{"compound": "Si(100)-(2×1), with one H on each dimer atom", "system": "reaction Hf(MeCp)2Me2 → Hf(MeCp)2Me* + Me* (opening one of the surface's Si-Si bonds; Hf(MeCp)2Me2 = dimethylbis(methylcyclopentadienyl)hafnium), 1.18 nm² cell", "method": "r²SCAN+rVV10", "remark": "a structure isn't fully relaxed", "bond distance of the new Hf-Si bond in the final state [angstrom]": 2.94, "bond distance of the new C-Si bond in the final state [angstrom]": 1.88}